Al on Hf's site next to W on Hf's site in monoclinic HfO2 (space group P21/c) (charge +1, atom: W with 7 O at 1.88 to 2.28 Å, part of the defect) was studied in PBEsol ΔSCF on r2SCAN geometries (remark: such values missed their lab check, which had only other elements), where its core-level W 4f binding-energy shift (relative to W on Hf's site at charge +2) equals -0.42 eV.
A W atom (bonded to 5 Se at 2.48 to 2.53 Å and 1 W at 3.14 Å; 2.6 Å from the defect's centre; 3.1 Å into the monolayer WSe2 from the other interface) at a Se vacancy (charge -2; 1.6 Å into the monolayer WSe2 from the interface) in a stack of amorphous HfO2/monolayer WSe2 stack was studied in PBEsol ΔSCF on HSE06+D3(BJ) geometries (remark: atoms' shifts narrowly missed their lab check; one small model of the interface), where its core-level W 4f binding-energy shift (relative to the mean line inside the monolayer WSe2 without the defect) equals -1.23 eV, its initial-state part of the W 4f shift (relative to the mean line inside the monolayer WSe2 without the defect) equals -1.18 eV and its final-state (screening) part of the W 4f shift (relative to the mean line inside the monolayer WSe2 without the defect) equals -0.05 eV.